La4GeAsTe2 (P2/m), +1% biaxial strain in the (010) plane / DFT-r2SCAN / calculated band gap: 0.00 eV
Au$_3$Cu$_2$ (P$\bar{3}$m1) / MACE-MPA-0 (machine-learned potential) / elastic constant C11: 132.3 GPa / elastic constant C12: 116.0 GPa / elastic constant C13: 73.88 GPa / elastic constant C33: 190.8 GPa / elastic constant C44: 12.68 GPa